Simulation summary

- wurtzite AlN (P63mc), O on N's site next to S on N's site, charge 0, C1 symmetry: PBEsol at r2SCAN's lattice mean distance from O to 2 Al neighbours (for the defect's O) 1.781 Å